* GaAs (F-43m) with Mg on 6.25% of the Ga sites (1.4×10²¹ cm⁻³), periodic array of neutral dopants, at the undoped r2SCAN lattice, no spin-orbit coupling: r2SCAN (remark: not checked against measurements) Fermi level position below the valence band maximum 0.312 eV, conduction band edge energy measured from the Fermi level 1.331 eV
* CH₃C(CH)CH₃ on Al-terminated Al₃Ti(110): optB88-vdW//rev-vdW-DF2 (remark: the same calculation in rev-vdW-DF2 missed its lab check) formation energy w.r.t. CH₄(g) + H₂(g) 3.00 eV
* TaB (space group Cmcm, #63): RPBE + Boltzmann transport (remark: the same calculation in r2SCAN missed its lab check) electrical resistivity due to phonon scattering at 673 K, current along a 32.7 μΩ-cm, b-axis phonon-limited resistivity at 673 K 22.9 μΩ-cm, c-axis phonon-limited resistivity at 673 K 21.8 μΩ-cm, directionally averaged electron-phonon resistivity at 673 K 25.0 μΩ-cm
* CuAl₂ (space group I4/mcm, #140), (3 0 1) surface, outer planes as cut: Al/Al/Cu/Al at depths of 0.0/0.1/0.5/0.9 Å, axes: 6.0 × 6.0 × 4.9 Å: RPBE//rev-vdW-DF2 (remark: not checked against measurements) specific surface energy (at mid-range chemical potentials) 1.15 J/m2
* bimolecular surface reaction of Al(CH₃)₂ and MoF₆ adsorbates to Al(CH₃)₂F and MoF₅ adsorbates on the (110) face of molybdenum: harmonic transition-state theory on r²SCAN+rVV10//rev-vdW-DF2 (remark: the same calculation in rev-vdW-DF2 missed its lab check on barriers; an adsorbed state has a lower form, perhaps behind a barrier; only an estimate, as no saddle converged) log10(kf/s⁻¹) at 200 °C, per site at unit coverages 13.0, log10(kf/s⁻¹) at 300 °C, per site at unit coverages 13.1, log10(kf/s⁻¹) at 400 °C, per site at unit coverages 13.1
* the reaction CH3C(O)NCH* → CH3C(O)NC* + H* on Cu(111): rev-vdW-DF2 (remark: not checked against measurements) ΔE_rxn (species adsorbed separately) 0.05 eV
* Al₂O₃ (amorphous, OH-terminated, rearranged) with Cl substituted for OH at an areal density of 1.8 nm⁻², reaction OH(surface) + HCl(g) → Cl(surface) + H2O(g), cell area 1.11 nm²: rev-vdW-DF2//r²SCAN+rVV10 (remark: not checked against measurements; a rebuilt layer, which a real surface needn't reach; one patch of a glass that a learned potential made) coverage-averaged reaction energy, 0 → this coverage -0.07 eV, mean ΔE_rxn from 0.9 nm⁻² up to this coverage 0.20 eV
* amorphous TiO₂ with 4.1 OH/nm², reaction Ru(acac)3 → Ru(acac)2* + acac* (Ru(acac)3 = tris(acetylacetonato)ruthenium), supercell area of 1.46 nm²: optB88-vdW//r²SCAN+rVV10 (remark: not checked against measurements; one patch of a glass that a learned potential made) ΔEr for forming the adsorbed products from the non-interacting reactants -1.10 eV
* amorphous InGaZnO₄ with 6.9 OH/nm², MoO2Cl2 adsorbed on a full inhibitor layer of (dimethylamino)trimethylsilane (bound by SiMe3(NMe2) + H* → SiC3H9* + C2H7N; 3.4 per nm²), less one molecule per cell,, supercell area of 1.16 nm²: rev-vdW-DF2//r²SCAN+rVV10 (remark: not checked against measurements; one patch of a glass that a learned potential made; the slab has a lower form) energy of molecular adsorption, with negative values meaning bound -1.10 eV
* initially clean Al(110) after adsorption of 4.4 I atoms per nm², reaction HI(g) → I(surface) + 1/2 H2(g), cell area 0.90 nm²: r²SCAN+rVV10 (remark: this method missed its lab check) coverage-averaged reaction energy, 0 → this coverage -1.70 eV
* gaseous AlMe(O2CH), name: (formato)(methyl)aluminium: ωB97M-V//ωB97X-D3(BJ) Al 3p weight in the hole orbital created by vertical ionization 39 %, Al 3s weight in the hole orbital created by vertical ionization 33 %, C 2p weight in the hole orbital created by vertical ionization 12 %, O 2p weight in the hole orbital created by vertical ionization 4 %, weight of the vertical-ionisation hole orbital outside the span of the occupied free-atom shells 7 %, RMS radius of the vertically ionized orbital 1.8 angstrom
* diamond cubic Si, B–Fe complex (B_Si–Feᵢ), charge 0, spin 3/2, about C3v symmetry, nucleus: Si with 4 Si at 2.35 to 2.36 Å, 4.62 Å from the atom with the most spin, mean of 3 alike: DD-PBE0 on HSE06 geometries (remark: the isotropic part lacks core polarization) ²⁹Si isotropic hyperfine coupling constant -4.00 MHz, anisotropic ²⁹Si hyperfine constant b (A∥ = a + 2b) -0.58 MHz
* HfF4(-111), ligand transfer F* + Hhfac → hfac* + HF, which hands hfac to a top Hf atom (originally bonded to 6 F), 1.78 nm² cell: transition-state theory on ωB97M-V//r²SCAN+rVV10 (remark: r2SCAN+rVV10 missed its lab check on barriers) log10 of the rate constant (s⁻¹) from the adsorbed state at 150 °C 4.0, log10 of the rate constant (s⁻¹) from the adsorbed state at 250 °C 5.6, log10 of the rate constant (s⁻¹) from the adsorbed state at 350 °C 6.7
* amorphous phase of In-Ga-Zn-O with 4:1:1 cation stoichiometry, In atom (bonded to 6 O at 2.06 to 2.44 Å), defect-free quenched configuration #1: LAK on r²SCAN geometries (remark: such values missed their lab check, which had only other elements; a learned potential made the glass) ¹¹⁵In quadrupolar coupling constant C_Q -244 MHz
* gaseous GeMe3(OAc), name: (acetato)trimethylgermane: binary-encounter-Bethe (BEB) theory on Hartree-Fock orbitals with an ωB97M-V threshold (remark: not checked against measurements) kiz (Maxwellian, Te = 2 eV) 3.5e-16 m³/s, kiz (Maxwellian, Te = 3 eV) 3e-15 m³/s, kiz (Maxwellian, Te = 5 eV) 2.1e-14 m³/s, kiz (Maxwellian, Te = 10 eV) 1.2e-13 m³/s
* monoclinic ZrO₂, Ge–O complex (Ge_Zr–Oᵢ), lowest-energy structure taken separately for each charge: HSE06 (remark: not checked against measurements) ΔEf (q = 0) at a hydrostatic volume change ΔV/V0 = -1.5% 144 meV, ΔEf (q = 0) at a hydrostatic volume change ΔV/V0 = +1.5% -138 meV, ΔE_form (-2% biaxial strain, (001) plane, q = 0) -79 meV, ΔE_form (+2% biaxial strain, (001) plane, q = 0) -112 meV, ΔE^f (q = 0, σ ∥ [100], ε = -1%) -22 meV, ΔE^f (q = 0, σ ∥ [100], ε = +1%) 28 meV
* amorphous SiO₂ with 4.1 OH/nm², reaction O-H* + InMe3 → O-InMe2* + CH4 (InMe3 = trimethylindium) at a full inhibitor layer of (dimethylamino)trimethylsilane (bound by SiMe3(NMe2) + H* → SiC3H9* + C2H7N; 2.8 per nm²), less one molecule per cell,, 1.45 nm² periodic slab, gas held at 10 Pa: transition-state theory on rev-vdW-DF2//r²SCAN+rVV10 (remark: not checked against measurements; one patch of a glass that a learned potential made; the slab has a lower form; with estimated vibrations) log10 of the site-normalised net rate (s⁻¹) at 150 °C, parallel reactions not considered -4.1, log10 of the site-normalised net rate (s⁻¹) at 250 °C, parallel reactions not considered -3.7, log10 of the site-normalised net rate (s⁻¹) at 350 °C, parallel reactions not considered -3.4
* isolated neutral Sc–Se atom pair, pair energy minus the sum of the isolated-atom energies, lowest state found: scalar-relativistic MP2 (remark: not checked against measurements) interatomic potential at 1.3 Å 32.34 eV, interatomic potential at 1.4 Å 20.91 eV, interatomic potential at 1.5 Å 12.57 eV, interatomic potential at 1.6 Å 6.499 eV, interatomic potential at 1.8 Å -0.501 eV, interatomic potential at 2 Å -3.445 eV
* the gas-phase dissociation (CH2SiH3)2 → SiH3CH2CH2 + SiH3, parent molecule: 1,4-disilabutane: r²SCAN-D4//ωB97X-D3(BJ) (remark: not checked against measurements) bond strength (BDE, 0 K) 3.16 eV
* HfZrO₄ (space group Pc, #7), C–vacancy complex (C_O–V_O), polar orthorhombic phase, Hf and Zr in alternate (001) planes, charge -1, spin 1/2, on the O site with 1 Hf and 2 Zr at a mean 2.11 Å and the O site with 2 Hf and 2 Zr at a mean 2.19 Å, about C1 symmetry, nucleus: Hf with 6 O at 2.09 to 2.29 Å and 1 C at 2.15 Å, 6.14 Å from the atom with the most spin: DD-PBE0 on HSE06 geometries (remark: this charge is never the stable one; the isotropic part lacks core polarization) isotropic hyperfine coupling constant of ¹⁷⁷Hf 41.1 MHz, axial hyperfine constant b of hafnium-177 with A∥ = a + 2b 1.47 MHz
* reaction TiF₄(CO)(g) → TiF₃(CO)(g) + F(g): PBE0-D3(BJ)//ωB97X-D3(BJ) (remark: not checked against measurements) bond strength (BDE, 0 K) 5.33 eV
* wurtzite ZnO (space group P6₃mc, #186), Na–H complex (Na_Zn–Hᵢ), charge 0, atom: O with 1 H at 0.98 Å, 3 Zn at 2.10 to 2.11 Å and 1 Na at 2.27 Å, 1.0 Å from the defect: PBEsol ΔSCF on r²SCAN geometries (remark: such values missed their lab check) O 1s BE shift vs. pristine crystal 1.65 eV
* the gas-phase dissociation HfF2⁻ → HfF⁻ + F: ωB97M-V//ωB97X-D3(BJ) (remark: not checked against measurements) energy change on dissociation at 0 K 7.51 eV
* MoO₂Cl₂ adsorbate on a clean CoSi₂(111) substrate ending in a Si/Co/Si trilayer, adsorbed as the whole molecule, 0.91 per square nanometre: r²SCAN+rVV10 (remark: partly dissociated, with a bond stretched by over 18%) largest change in Mo-O bond length on adsorption 0.369 angstrom
* 3C-SiC (space group F4̄3m, #216), Ar in an interstitial position (Arᵢ), at the global minimum of its migration energy profile: r2SCAN (remark: not checked against measurements) minimum principal component of the elastic dipole tensor for q = 0 (positive = expansive) 11.3 eV, P2 (q = 0), elastic dipole tensor eigenvalue with P1 ≤ P2 ≤ P3 (positive for expansion) 13.4 eV, largest principal value of the elastic dipole tensor in charge state 0 (positive for lattice expansion) 57.7 eV
* gas-phase reaction SiH2I2 + NH3 → SiHI2(NH2) + H2: PBE0-D3(BJ) magnitude of the imaginary frequency at the transition state 1505 1/cm, N···H separation in the TS structure for the bond undergoing scission 1.264 angstrom, Si···H separation in the TS structure for the bond undergoing scission 1.776 angstrom, TS H-H distance (new bond) 1.084 angstrom, Si···N separation in the TS structure for the nascent bond 1.837 angstrom
* an O vacancy near the interface of amorphous SiO2 on amorphous InGaZnO4 (model 2), 1.8 Å into the amorphous SiO2 from interface 2: r2SCAN (remark: one site in one model; one charge is only metastable; the same calculation in HSE06 missed its lab check) (+2/+1) charge transition level above the VBM of amorphous InGaZnO₄ 2.45 eV, (+2/0) charge transition level above the VBM of amorphous InGaZnO₄ 1.96 eV
* Ba-substituted polar orthorhombic Hf₀.₅Zr₀.₅O₂ with Ba on 6.25% of cation sites and 3.12% of the O sites vacant to compensate it, (001) thin film under -2% epitaxial strain, equal biaxial, one Hf₁₅Zr₁₅Ba₂O₆₂ SQS supercell, single-domain, Cartesian 1 along the longest lattice vector of the polar cell, 3 along +P with fluorite as the zero of polarization: r2SCAN (remark: not checked against measurements) elastic stiffness constant C11 398 GPa, elastic stiffness constant C22 331 GPa, elastic stiffness constant C33 362 GPa, elastic stiffness constant C23 125 GPa, elastic stiffness constant C13 123 GPa, elastic stiffness constant C12 164 GPa
* SrHfO₃ perovskite with 2 Ga on Hf sites and 1 oxygen vacancy per 8 f.u., lowest arrangement found, stress-free, space group Amm2, pseudocubic axes a ≤ b ≤ c: PBEsol (remark: the same calculation in r2SCAN+rVV10 missed its lab check; the cell is polar, so this may be a frozen ferroelectric's response; its symmetry isn't settled) soft-mode frequency ωs in the a direction 71 1/cm, soft-mode frequency along the b axis 71 1/cm, soft-mode frequency (E ∥ c) 91 1/cm, ratio of the soft-mode dielectric strength to the ionic permittivity along a 0.13, fraction of the b-axis ionic permittivity due to the soft mode 0.13, proportion of the ionic dielectric response along c arising from the soft phonon 0.11
* gas-phase reaction NbBr₅ + CH₃OH → Nb(CH₃O)Br₄ + HBr: r²SCAN-D4//ωB97X-D3(BJ) (remark: the same calculation in ωB97M-V missed its lab check on transition metals' reaction enthalpies) enthalpy of reaction at 298 K -41.3 kJ mol⁻¹
* a free-standing (10-11) film of 8 cation layers cut from hexagonal (P-3m1) La2O3, indexed on a 3.9 × 3.9 × 6.1 Å cell, bare: r²SCAN+rVV10 (remark: not checked against measurements) mean surface M–(μ_3-O) bond distance 2.34 angstrom, ⟨q_Bader⟩ of surface O_3c -1.35 e, mean surface M–(μ_4-O) bond distance 2.42 angstrom, ⟨q_Bader⟩ of surface O_4c -1.34 e
* the aqueous cleavage of the Ge-O bond of Ge(OGeH3)(OH)2-OGeH3 (a cluster model of GeO2) by HCl, 3 further explicit waters, etchant at 1 mol/L, its parts already together, associative path: LC-ωPBE-D3(BJ)/SMD//B3LYP-D4 (remark: this method missed its lab check) ΔGRC relative to isolated reactants (T = 25 °C) 9.0 kJ mol⁻¹, Gibbs free energy difference ΔG at 25 °C of transition state 1 (Ge-Cl formation accompanied by H transfer) with respect to the sum of the isolated reactants 20.6 kJ mol⁻¹, relative Gibbs energy of the intermediate adduct (25 °C, separated reactants taken as zero) 16.1 kJ mol⁻¹, free energy of the second transition state (Ge–O bond breaking) relative to the isolated reactants at 25 °C 24.8 kJ mol⁻¹, relative free energy of the product complex (PC) at 25 °C, with the sum of the isolated reactants set to zero 11.9 kJ mol⁻¹